Simulation summary

| Compound | Space group | Case | expt. | Method | Remark | Result |
|---|---|---|---|---|---|---|
| CoPdSi2 | P4/mmm | - | - | r2SCAN meta-GGA | - | density of states within about 0.2 eV of the Fermi level 0.629 states/eV per atom; mean Fermi velocity 4.406 10⁵ m/s |
| Al2PAs | R3m | +3.6% biaxial strain in the (0001) plane | - | GFN1-xTB (tight binding) | - | volume 22.6 Å³ per atom |
| TiZrO4 | I-4m2 | (001) biaxial strain, ε = +1% | unstrained TiZrO4 (orthorhombic, Pbcn): density 5.15 g/cm³ (theoretical density from unit cell) | DFT (PBE) | - | lattice constant a 3.958 Å; lattice constant c 10.13 Å; density 4.248 g/cm³; mean distance to the nearest neighbour 2.002 Å; shortest distance from Zr to its first shell of neighbours 2.056 Å; longest distance from Zr to its first shell of neighbours 2.174 Å |
| Ti2CaPbO6 | I-42m | - | - | DFT-LDA | - | energy of formation -3.12 eV per atom |
| In7Pt3 | Im-3m | - | - | r2SCAN meta-GGA | doubtful | density of states within about 0.4 eV of the Fermi level 0.263 states/eV per atom |
| ZrNbN2 | P-6m2 | - | - | PET-OMat-S (machine-learned potential) | - | volume 11.7 Å³ per atom |
| Sn4Pd | Ccce | in the AuSn4 lattice | - | vdW-DF-C09 | - | computed band gap 0.00 eV |
| NiPtRhRu | Pmmm | - | - | vdW-DF-cx | - | volume 13.2 Å³ per atom |
| Ta2ZrC3 | C2/m | - | - | PET-OMAD-S (machine-learned potential) | - | volume 11.4 Å³ per atom |
| La4P2S3 | P-6m2 | - | - | MACE-MPA-0 (machine-learned potential) | - | bulk modulus 54 GPa |
| Pb2TiSnO6 | P4/mmm | - | - | AM05 | - | computed band gap 1.89 eV |
| Mn3GaN | Pm-3m | no spin | - | SCAN | - | density of states within about 0.4 eV of the Fermi level 1.365 states/eV per atom |
| half-Heusler AuLiSb | - | - | - | LDA (VWN) | - | density of states within about 0.4 eV of the Fermi level 0.424 states/eV per atom |
| CuCs2AsBr6 | P4/mmm | under 6 GPa pressure | - | DFT (PBEsol) | doubtful | density of states within about 0.2 eV of the Fermi level 0.156 states/eV per atom |
| PdLaSb2 | P4/nmm | - | - | r2SCAN meta-GGA | doubtful: it includes the strain energy of another functional's geometry | energy of formation -0.98 eV per atom |
| Li3Na3P2 | Pmmm | - | - | DFT (PBEsol) | - | energy of formation -0.34 eV per atom |
| W2Ti2CN | I-4m2 | - | - | PET-OMat-S (machine-learned potential) | - | elastic constant C44 61.16 GPa |
| VAsBr | Cmmm | at 2 GPa | - | DFT (PBEsol) | - | net moment 0.00 μB per atom |
| LaF3 | Pnma | ε_[100] = +0.5%, uniaxial | - | DFT (PBE) | - | energy relative to the unstrained cell 0.101 meV/atom; uniaxial stress, positive in tension 0.458 GPa |
| InBNP | P3m1 | - | - | r²SCAN+D3(BJ)-ATM | - | shear modulus (Hill average) 80.10 GPa; Young's modulus (Hill average) 201.9 GPa; elastic constant C11 259.4 GPa; elastic constant C12 70.79 GPa; elastic constant C13 57.43 GPa; elastic constant C33 388.4 GPa |
| PdNi3 | P-6m2 | - | - | WC | - | computed band gap 0.00 eV |
| NbTaN2 | P-6 | - | - | PBE+rVV10L | doubtful: it includes the strain energy of another functional's geometry | energy of formation -1.19 eV per atom |
| PbMgK2O4 | F-43m | - | - | DFT (PBE) | - | density 3.281 g/cm³; mean distance to the nearest neighbour 2.391 Å; lattice constant a 9.112 Å; mean distance from the Pb site to its 4 nearest neighbours 2.039 Å |
| Sn6Ge2SSe5Te2 | Pm | - | - | GLLB-SC | - | mean electron mass 0.36 electron masses |